| Formula | Symmetry | System | Functional | Calculated VBM–CBM gap [eV] |
|---|---|---|---|---|
| MoTe0.733Se1.267 | P6_3/mmc, #194 | chemically disordered alloy | HSE06 | 1.33 |
| ZrSe1.5S1.5 | P21/m | random alloy | HSE06 | 1.60 |
| Mo0.048Zr0.952S2 | P-3m1, #164 | chemically disordered alloy | HSE06 | 1.13 |
| HgS0.886Te0.114 | F-43m, #216 | chemically disordered alloy | HSE06 | 0.27 |